Computed values

Crystal, Symmetry, Case, Method, Result
AgZrF₅, #71, conduction-band electrons, HSE06 with spin–orbit coupling, maximum power factor divided by relaxation time at 300 K 7.6 ×10¹⁰ W/(m K² s); maximum power factor divided by relaxation time at 600 K 24 ×10¹⁰ W/(m K² s); maximum power factor divided by relaxation time at 900 K 44 ×10¹⁰ W/(m K² s)
Mo2SeS3, P3m1, holes, HSE06 with spin–orbit coupling, Seebeck coefficient at 900 K and a carrier concentration of 1e+18 cm⁻³ 586 uV/K; Seebeck coefficient at 900 K and a carrier concentration of 1e+19 cm⁻³ 404 uV/K; Seebeck coefficient at 900 K and a carrier concentration of 1e+20 cm⁻³ 215 uV/K; Seebeck coefficient at 900 K and a carrier concentration of 1e+21 cm⁻³ 94 uV/K
TiMnRhSi, #216, temperature: 600 K, r2SCAN meta-GGA, median mean free path Λ of thermal energy carriers 15 nm; median vg (heat carriers) 3.1 km/s; median heat-carrier lifetime 5.6 ps
LaYCu₂O₂Te₂, #99, hole-type charge carriers, r2SCAN with spin–orbit coupling, Seebeck coefficient at 600 K and a carrier concentration of 1e+18 cm⁻³ 568 uV/K; Seebeck coefficient at 600 K and a carrier concentration of 1e+19 cm⁻³ 373 uV/K; Seebeck coefficient at 600 K and a carrier concentration of 1e+20 cm⁻³ 201 uV/K; Seebeck coefficient at 600 K and a carrier concentration of 1e+21 cm⁻³ 87 uV/K